Calculated properties

With r2SCAN, we obtain for Nb6V3Ni3C2 in Imm2 a plasma frequency of 1.17 eV, a rms Fermi velocity of 1.11 ×10⁵ m/s, a resistivity times mean free path of 43.2 ×10⁻¹⁶ Ω m², a lowest plasma frequency of 1.00 eV, a highest plasma frequency of 1.32 eV and a resistivity times mean free path along best axis of 35.4 ×10⁻¹⁶ Ω m².